DFT results

According to PET-OMat-S (machine-learned potential), tetragonal intermetallic NbMoRh<sub>2</sub>Al<sub>4</sub> in P-4m2 has a polycrystalline shear modulus in the Voigt-Reuss-Hill approximation of 33.10 GPa, a Young's modulus (Voigt–Reuss–Hill average) of 92.71 GPa, an elastic stiffness c11 of 175.7 GPa, an elastic stiffness c12 of 169.1 GPa, an elastic stiffness c13 of 122.7 GPa and an elastic stiffness c33 of 214.9 GPa. At the LDA level, hexagonal cesium zinc phosphide CsZnP in P6<sub>3</sub>/mmc shows a polycrystalline shear modulus in the Voigt-Reuss-Hill approximation of 28.39 GPa, a Young's modulus (Voigt–Reuss–Hill average) of 69.94 GPa, an elastic stiffness c11 of 108.6 GPa, an elastic stiffness c12 of 33.23 GPa and an elastic stiffness c13 of 12.49 GPa. At the EAM (force field) level, MoTa2W3 in P-3m1 shows a polycrystalline shear modulus in the Voigt-Reuss-Hill approximation of 115.7 GPa, a Young's modulus (Voigt–Reuss–Hill average) of 301.5 GPa, an elastic stiffness c11 of 415.1 GPa, an elastic stiffness c12 of 178.1 GPa, an elastic stiffness c13 of 171.7 GPa and an elastic stiffness c33 of 422.8 GPa. According to PET-OMat-S (machine-learned potential), orthorhombic AlAgSeTe in I2<sub>1</sub>2<sub>1</sub>2<sub>1</sub> has a polycrystalline shear modulus in the Voigt-Reuss-Hill approximation of 16.49 GPa, a Young's modulus (Voigt–Reuss–Hill average) of 44.02 GPa, a Poisson's ratio (Voigt–Reuss–Hill average) of 0.335, a longitudinal sound speed in the polycrystalline material of 3.642 km/s, a S-wave velocity of the polycrystalline material of 1.816 km/s and a Debye temperature derived from elastic moduli of 199.0 K.